{"formula": "rhombohedral Sr2CuSbBr2", "sg": "R3m, rhombohedral", "xc": "r2SCAN+rVV10 with independent particles and HSE06's gap", "IPA optical dielectric constant": 5.94, "spread of the absorption onset energy E_onset between polarisations [eV]": 0.98, "photovoltaic efficiency limit for an absorber thickness of 500 nm [%]": 13.7, "linear absorption coefficient at a wavelength of 589 nm [per μm]": 5.72}
{"formula": "orthorhombic K3NbSe4", "sg": "Pnma, orthorhombic", "xc": "r2SCAN+rVV10 with independent particles and HSE06's gap", "IPA optical dielectric constant": 4.93, "spread of the absorption onset energy E_onset between polarisations [eV]": 0.09, "linear absorption coefficient at a wavelength of 589 nm [per μm]": 0.00}
{"formula": "monoclinic Rb2Hg3Sn2F12", "sg": "C2/m, monoclinic", "xc": "r2SCAN+rVV10 with independent particles and HSE06's gap", "IPA optical dielectric constant": 3.25, "spread of the absorption onset energy E_onset between polarisations [eV]": 1.24, "linear absorption coefficient at a wavelength of 589 nm [per μm]": 0.00}
{"formula": "LiScCl4", "sg": "P2/m", "xc": "r2SCAN+rVV10 with independent particles and HSE06's gap", "IPA optical dielectric constant": 3.29, "Abbe number V_d": 31.2, "spread of the absorption onset energy E_onset between polarisations [eV]": 0.81, "linear absorption coefficient at a wavelength of 589 nm [per μm]": 0.00}
{"formula": "orthorhombic NaCuO2 (sodium cuprate(III))", "sg": "Cmcm, orthorhombic", "xc": "an independent-particle absorption spectrum (r2SCAN, shifted to HSE06's gap)", "IPA optical dielectric constant": 4.04, "long-wavelength birefringence in the independent-particle approximation": 0.744, "static refractive index in the independent-particle approximation": 2.01, "spread of the absorption onset energy E_onset between polarisations [eV]": 0.50, "theoretical optical absorption edge minus bandgap [eV]": 0.73}
{"formula": "ZrTi2O6", "sg": "Pbcn", "xc": "r2SCAN with independent particles and HSE06's gap", "IPA optical dielectric constant": 5.25, "Abbe number V_d": 26.0, "spread of the absorption onset energy E_onset between polarisations [eV]": 0.07, "linear absorption coefficient at a wavelength of 589 nm [per μm]": 0.00}
{"formula": "hexagonal In3Ta3O6(BO3)2", "sg": "P-62m, hexagonal", "xc": "r2SCAN+rVV10 with independent particles and HSE06's gap", "IPA optical dielectric constant": 5.22, "spread of the absorption onset energy E_onset between polarisations [eV]": 0.23, "photovoltaic efficiency limit for an absorber thickness of 500 nm [%]": 4.4, "linear absorption coefficient at a wavelength of 589 nm [per μm]": 0.00}
{"formula": "monoclinic Y3HgInCl12", "sg": "C2/m, monoclinic", "xc": "r2SCAN+rVV10 with independent particles and HSE06's gap", "IPA optical dielectric constant": 4.19, "photovoltaic efficiency limit for an absorber thickness of 500 nm [%]": 9.5, "linear absorption coefficient at a wavelength of 589 nm [per μm]": 0.13}
{"formula": "orthorhombic CaSnSiS4", "sg": "Pnma, orthorhombic", "xc": "r2SCAN+rVV10 with independent particles and HSE06's gap", "IPA optical dielectric constant": 5.81, "Abbe number V_d": 10.9, "spread of the absorption onset energy E_onset between polarisations [eV]": 0.04, "photovoltaic efficiency limit for an absorber thickness of 500 nm [%]": 1.9, "linear absorption coefficient at a wavelength of 589 nm [per μm]": 0.00}
{"formula": "tetragonal KCdP", "sg": "P4/nmm, tetragonal", "xc": "r2SCAN+rVV10 with independent particles and HSE06's gap", "IPA optical dielectric constant": 7.82, "spread of the absorption onset energy E_onset between polarisations [eV]": 0.54, "linear absorption coefficient at a wavelength of 589 nm [per μm]": 5.42}
{"formula": "tetragonal Ba3Ti2O7", "sg": "I4/mmm, tetragonal", "xc": "r2SCAN with independent particles and HSE06's gap", "IPA optical dielectric constant": 4.76, "Abbe number V_d": 20.2, "spread of the absorption onset energy E_onset between polarisations [eV]": 0.58, "linear absorption coefficient at a wavelength of 589 nm [per μm]": 0.00}
{"formula": "hexagonal Mg2ZnBN3", "sg": "P63/mmc, hexagonal", "xc": "r2SCAN+rVV10 with independent particles and HSE06's gap", "IPA optical dielectric constant": 4.31, "spread of the absorption onset energy E_onset between polarisations [eV]": 2.94, "photovoltaic efficiency limit for an absorber thickness of 500 nm [%]": 18.7, "linear absorption coefficient at a wavelength of 589 nm [per μm]": 0.00}
{"formula": "orthorhombic TiOBr2 (titanyl bromide)", "sg": "Imm2, orthorhombic", "xc": "r2SCAN+rVV10 with independent particles and HSE06's gap", "IPA optical dielectric constant": 5.06, "spread of the absorption onset energy E_onset between polarisations [eV]": 0.11, "photovoltaic efficiency limit for an absorber thickness of 500 nm [%]": 6.4, "linear absorption coefficient at a wavelength of 589 nm [per μm]": 0.00}
{"formula": "HfSiTe4", "sg": "C2/m", "xc": "r2SCAN+rVV10 with independent particles and r2SCAN+rVV10's gap", "IPA optical dielectric constant": 13.18, "spread of the absorption onset energy E_onset between polarisations [eV]": 0.42}
{"formula": "trigonal MgGe2Se2", "sg": "P-3m1, trigonal", "xc": "r2SCAN+rVV10 with independent particles and r2SCAN+rVV10's gap", "IPA optical dielectric constant": 13.65, "spread of the absorption onset energy E_onset between polarisations [eV]": 1.72}
{"formula": "delafossite CuInO2", "sg": "R-3m", "xc": "r2SCAN+rVV10 with independent particles and HSE06's gap", "IPA optical dielectric constant": 4.32, "spread of the absorption onset energy E_onset between polarisations [eV]": 0.34, "photovoltaic efficiency limit for an absorber thickness of 500 nm [%]": 2.4, "linear absorption coefficient at a wavelength of 589 nm [per μm]": 0.00}
{"formula": "rhombohedral GaAlSb2", "sg": "R3m, rhombohedral", "xc": "an independent-particle absorption spectrum (r2SCAN, shifted to HSE06's gap)", "IPA optical dielectric constant": 11.69, "long-wavelength birefringence in the independent-particle approximation": 0.025, "static refractive index in the independent-particle approximation": 3.42, "spread of the absorption onset energy E_onset between polarisations [eV]": 0.06, "theoretical optical absorption edge minus bandgap [eV]": 0.08}
{"formula": "trigonal Li3LaSb2", "sg": "P-3m1, trigonal", "xc": "r2SCAN+rVV10 with independent particles and G0W0's gap", "IPA optical dielectric constant": 12.53, "spread of the absorption onset energy E_onset between polarisations [eV]": 0.02, "photovoltaic efficiency limit for an absorber thickness of 500 nm [%]": 4.6, "linear absorption coefficient at a wavelength of 1064 nm [per μm]": 0.00}
{"formula": "orthorhombic Cs2NaGaP2", "sg": "Ibam, orthorhombic", "case": "gap: HSE06, wavelength: 589, thickness: 500", "xc": "r2SCAN with independent particles and HSE06's gap", "IPA optical dielectric constant": 6.43}
{"formula": "hexagonal KNbO2", "sg": "P63/mmc, hexagonal", "xc": "an independent-particle absorption spectrum (r2SCAN, shifted to HSE06's gap)", "IPA optical dielectric constant": 7.39, "long-wavelength birefringence in the independent-particle approximation": 0.858, "static refractive index in the independent-particle approximation": 2.72, "theoretical optical absorption edge minus bandgap [eV]": 0.44}
{"formula": "MoO2Br2", "sg": "Cc", "xc": "r2SCAN+rVV10 with independent particles and HSE06's gap", "IPA optical dielectric constant": 6.22, "spread of the absorption onset energy E_onset between polarisations [eV]": 0.20, "photovoltaic efficiency limit for an absorber thickness of 500 nm [%]": 15.8, "linear absorption coefficient at a wavelength of 589 nm [per μm]": 0.00}
{"formula": "monoclinic Ba3Zn2As2O2", "sg": "C2/m, monoclinic", "xc": "r2SCAN with independent particles and r2SCAN's gap", "IPA optical dielectric constant": 8.20, "spread of the absorption onset energy E_onset between polarisations [eV]": 0.81}
{"formula": "orthorhombic KAg3O2", "sg": "Ibam, orthorhombic", "xc": "an independent-particle absorption spectrum (r2SCAN, shifted to HSE06's gap)", "IPA optical dielectric constant": 5.13, "long-wavelength birefringence in the independent-particle approximation": 0.088, "static refractive index in the independent-particle approximation": 2.27, "spread of the absorption onset energy E_onset between polarisations [eV]": 0.45, "theoretical optical absorption edge minus bandgap [eV]": 0.89}
{"formula": "monoclinic In2Se2S", "sg": "Cc, monoclinic", "xc": "r2SCAN+rVV10 with independent particles and r2SCAN+rVV10's gap", "IPA optical dielectric constant": 7.01, "spread of the absorption onset energy E_onset between polarisations [eV]": 0.33}
{"formula": "triclinic ZnP2S3", "sg": "P-1, triclinic", "xc": "r2SCAN+rVV10 with independent particles and HSE06's gap", "IPA optical dielectric constant": 6.53, "spread of the absorption onset energy E_onset between polarisations [eV]": 1.38, "photovoltaic efficiency limit for an absorber thickness of 500 nm [%]": 26.6, "linear absorption coefficient at a wavelength of 589 nm [per μm]": 3.02}
{"formula": "rhombohedral K4BeAs2", "sg": "R-3m, rhombohedral", "xc": "r2SCAN+rVV10 with independent particles and r2SCAN+rVV10's gap", "IPA optical dielectric constant": 5.02, "spread of the absorption onset energy E_onset between polarisations [eV]": 0.14}
{"formula": "hexagonal rubidium antimonide", "xc": "r2SCAN with independent particles and r2SCAN's gap", "IPA optical dielectric constant": 6.94, "spread of the absorption onset energy E_onset between polarisations [eV]": 0.19}
{"formula": "orthorhombic LiMg2TcN4", "sg": "Pnma, orthorhombic", "xc": "r2SCAN with independent particles and HSE06's gap", "IPA optical dielectric constant": 5.73, "Abbe number V_d": 9.1, "spread of the absorption onset energy E_onset between polarisations [eV]": 0.03, "photovoltaic efficiency limit for an absorber thickness of 500 nm [%]": 3.6, "linear absorption coefficient at a wavelength of 589 nm [per μm]": 0.00}
{"formula": "orthorhombic KCaTaS4", "sg": "Pnma, orthorhombic", "xc": "r2SCAN+rVV10 with independent particles and HSE06's gap", "IPA optical dielectric constant": 4.19, "Abbe number V_d": 13.7, "spread of the absorption onset energy E_onset between polarisations [eV]": 0.12, "linear absorption coefficient at a wavelength of 589 nm [per μm]": 0.00}
{"formula": "cubic Ra2TiSnO6", "sg": "Fm-3m, cubic", "xc": "r2SCAN with independent particles and G0W0's gap", "IPA optical dielectric constant": 4.49, "Abbe number V_d": 28.9, "spread of the absorption onset energy E_onset between polarisations [eV]": 0.00, "linear absorption coefficient at a wavelength of 230 nm [per μm]": 24.98}
{"formula": "monoclinic RbKBr6", "sg": "P2/m, monoclinic", "xc": "r2SCAN with independent particles and HSE06's gap", "IPA optical dielectric constant": 3.89, "Abbe number V_d": 9.0, "spread of the absorption onset energy E_onset between polarisations [eV]": 0.59, "linear absorption coefficient at a wavelength of 589 nm [per μm]": 0.00}
{"formula": "KCuH3", "sg": "I4/mmm", "xc": "an independent-particle absorption spectrum (r2SCAN, shifted to HSE06's gap)", "IPA optical dielectric constant": 9.85, "long-wavelength birefringence in the independent-particle approximation": 1.531, "static refractive index in the independent-particle approximation": 3.14, "spread of the absorption onset energy E_onset between polarisations [eV]": 0.61, "theoretical optical absorption edge minus bandgap [eV]": 0.09}